First-principles data

- SnAu2Cs2S4 [Fddd], conduction electrons: HSE06+SOC maximum power factor divided by relaxation time at 300 K with a Seebeck coefficient magnitude of at least 100 μV/K 2.5 ×10¹⁰ W/(m K² s), maximum power factor divided by relaxation time at 600 K with a Seebeck coefficient magnitude of at least 100 μV/K 8.4 ×10¹⁰ W/(m K² s)